{"compound": "TaRuRhCo", "space_group": "Pmmm", "system": "at a pressure of 2.5 GPa", "method": "GGA-PBE", "lattice parameter a [Å]": 3.764, "unit-cell edge length b [Å]": 3.806, "c lattice constant [Å]": 3.847, "D_calc [g/cm^3]": 13.37, "average nearest-neighbor distance ⟨dNN⟩ [Å]": 2.677, "shortest center-to-vertex distance in the Ta coordination polyhedron [Å]": 2.677}
{"compound": "WC-type MoN", "space_group": "P-6m2", "method": "PET-OMAD-S (machine-learned potential)", "energy per atom referenced to the P63mc structure [meV atom⁻¹]": 98.59}